Calculated properties

| compound | space group | functional | E_f [eV/atom] |
|---|---|---|---|
| C3NbTa2 | No. 71 | r²SCAN | -0.67 |
| SrTb2O4 | Pnma | r²SCAN | -3.62 |
| Ba2O6ReY | No. 225 | r²SCAN | -2.92 |
| GaNTiV | No. 164 | r²SCAN | -1.09 |
| O9Pt4V2 | No. 15 | r2SCAN+U | -1.19 |
| CdCu2PbSeTe3 | No. 8 | r2SCAN+rVV10 | -0.23 |
| Cu4InMg | No. 216 | r²SCAN | -0.12 |
| CaN2Sn | No. 33 | r²SCAN | -0.58 |
| GaO3Si | No. 88 | r²SCAN | -2.39 |
| PrZn2P2 | P-3m1 | r²SCAN | -0.82 |
| Cu3La2Pt4 | No. 64 | r²SCAN | -0.74 |
| Bi4Se5S | C2/m | r2SCAN+rVV10 | -0.35 |
| As6O12V | No. 148 | r²SCAN | -1.40 |
| HfZr3O8 | P1 | r2SCAN+rVV10 | -3.81 |
| antiperovskite Ca3NSb | - | r2SCAN+rVV10 | -1.33 |
| Hg4In5Te | No. 12 | r²SCAN | -0.08 |